We ran PBEsol on the cobalt telluride CoTe (#194) and found that its DOS near E_F (about ±0.2 eV) is 0.796 states/eV per atom and its ⟨v_F⟩ is 3.729 10⁵ m/s.
We ran r²SCAN+SOC on the titanium carbide Ti2C (#164) and found that its atomic volume is 13.3 Å3/atom.
We ran RS-DDH on Ba2TlIO6 (#146) (same cell size and shape as Sr2TlIO6) and found that its calculated smallest direct gap is 3.649 eV.
When the strontium hafnium aluminum oxide Sr2HfAlO6 (#225) is calculated with PBEsol, the K_0 is 165 GPa.